crystal & symmetry & system & functional & remark & result \\
\hline
rhombohedral cadmium tin telluride (Cd3SnTe4) & R3m & keeping the SnGe3Te4 lattice & PBEsol & - & DOS within ~0.2 eV of E_F 0.209 states/eV per atom \\
monoclinic Fe3CoMn3 intermetallic & Cm & - & LDA & doubtful & DOS within ~0.2 eV of E_F 1.514 states/eV per atom \\
monoclinic ZrSi3C4 & Pm & under 3 GPa & PBE & - & DOS within ~0.2 eV of E_F 0.239 states/eV per atom \\
tetragonal strontium titanium ruthenium oxide (Sr2TiRuO6) & I4/m & keeping the Sr2HfRuO6 lattice & r²SCAN+rVV10 & - & DOS within ~0.2 eV of E_F 0.239 states/eV per atom; spin polarisation of the electronic states near the Fermi level -100 %; maximum local spin moment 1.481 μB \\
trigonal MoSi3C4 & P3m1 & - & WC & - & DOS within ~0.2 eV of E_F 0.241 states/eV per atom \\
Zr5TaC4 & P3m1 & at 1.5 GPa & r²SCAN & - & DOS within ~0.2 eV of E_F 0.496 states/eV per atom \\
hexagonal tantalum molybdenum arsenide (TaMo3As4) & P-6m2 & -1% uniaxial deformation along [0001] & MS2 & - & DOS within ~0.2 eV of E_F 0.382 states/eV per atom \\
tetragonal thallium copper titanium nitride (TlCuTiN2) & P-4m2 & - & RPBE & - & DOS within ~0.2 eV of E_F 0.202 states/eV per atom \\